First-principles data

When a (010)-oriented surface of orthorhombic ordered W0.5Mo0.5Si2 (No. 65) (3.9 Å film) is calculated with GGA-PBE, the DOS within ~0.2 eV of E_F is 1.121 states/eV per atom.
When tetragonal TaMoN (No. 129) is calculated with GGA-PBE, the DOS within ~0.2 eV of E_F is 0.276 states/eV per atom.
When a (11-20)-oriented surface of hexagonal Au2AgSn (No. 187) (6.2 Å film) is calculated with DFT-LDA, the DOS within ~0.2 eV of E_F is 0.333 states/eV per atom.
When rhombohedral GeIn2Te4 (No. 166) is calculated with rev-vdW-DF2, the DOS within ~0.2 eV of E_F is 0.292 states/eV per atom.
We ran GGA-PBEsol on a (111)-oriented surface of cubic CoAl3 (No. 221) (10.9 Å film) and found that its DOS within ~0.2 eV of E_F is 0.481 states/eV per atom.
When 1T-TaS2 is calculated with LDA (VWN), the DOS within ~0.2 eV of E_F is 0.472 states/eV per atom and the average v_F is 5.544 10⁵ m/s.
We ran r2SCAN+SOC on a (11-20)-oriented surface of hexagonal MoRu (No. 187) (4.1 Å film) and found that its DOS within ~0.2 eV of E_F is 1.132 states/eV per atom.
We ran r2SCAN+D3(BJ)-ATM on a (110)-oriented surface of monoclinic CuZr2 (No. 12) (6.0 Å film) and found that its DOS within ~0.2 eV of E_F is 0.909 states/eV per atom.
When tetragonal FeCu4Al5 (No. 123) is calculated with GGA-PBEsol, the DOS within ~0.2 eV of E_F is 0.246 states/eV per atom, the modulus of rigidity (Hill average) is 58.94 GPa, the aggregate Young's modulus Y (VRH) is 155.5 GPa, the C11 is 188.3 GPa, the C12 is 120.7 GPa and the C13 is 125.6 GPa.
We ran WC on the (100) surface of CaCoNiAs2 (I-4m2) (8.0 Å film) and found that its DOS within ~0.2 eV of E_F is 0.686 states/eV per atom.
When a (11-20)-oriented surface of rhombohedral Ge3C (No. 160) (5.5 Å film) is calculated with GGA-PBE, the DOS within ~0.2 eV of E_F is 0.462 states/eV per atom.
When a (11-20)-oriented surface of WC-type NbN (No. 187) (7.3 Å film) is calculated with DFT-LDA, the DOS within ~0.2 eV of E_F is 0.556 states/eV per atom.